Computed values

compound  space group  case  functional  contribution of {011} to the surface area of the equilibrium crystal shape (ECS) [%]
M-type GdTaO4  C2/c  face: (0 1 1)  r2SCAN  18